Calculated properties

| compound | space group | system | theory | result |
|---|---|---|---|---|
| Ba₄O₁₂Ru₃Ti | #166 | at 5 GPa | r2SCAN | a 5.666 Å; length of lattice vector c 28.16 Å; crystal density 6.951 g/cm3; average nearest-neighbor distance ⟨d_NN⟩ 2.144 Å; smallest first-neighbour distance of barium 2.769 Å; longest Ba–neighbour distance in the first coordination sphere 2.955 Å |
| PbRu₂S₆ | #162 | at 4 GPa | r2SCAN | a 6.500 Å; length of lattice vector c 4.456 Å; crystal density 6.127 g/cm3; average nearest-neighbor distance ⟨d_NN⟩ 2.392 Å; smallest first-neighbour distance of ruthenium 2.351 Å; longest Ru–neighbour distance in the first coordination sphere 2.351 Å |
| Ga4AlP2As3 | Imm2 | - | r2SCAN | a 3.950 Å; b 3.951 Å; length of lattice vector c 27.86 Å; crystal density 4.525 g/cm3; average nearest-neighbor distance ⟨d_NN⟩ 2.411 Å; smallest first-neighbour distance of gallium 2.382 Å |
| InBP2 | P3m1 | +0.75% biaxial strain in the (0001) plane | r2SCAN | a 3.673 Å; length of lattice vector c 12.59 Å; crystal density 4.236 g/cm3; average nearest-neighbor distance ⟨d_NN⟩ 2.175 Å; smallest first-neighbour distance of phosphorus 1.954 Å; longest P–neighbour distance in the first coordination sphere 2.473 Å |